Computed values

| formula | symmetry | system | method | unit-cell edge length a [Å] | c [Å] | ⟨d⟩ from the doped site to its 6 NNs [Å] | relative change in volume per atom [%] |
|---|---|---|---|---|---|---|---|
| SrSc2FeO6 | R-3 | Co_{Fe} center, sublattice concentration 1/4 | DFT (r2SCAN) | 5.644 | 13.94 | 2.014 | -0.148 |